DFT results

Formula; Space group; Theory; B0 [GPa]
monoclinic AlGaTe3; Cc; DFT (PBEsol); 28
hexagonal ZnSc4N3; P6_3/mmc; DFT (PBEsol); 136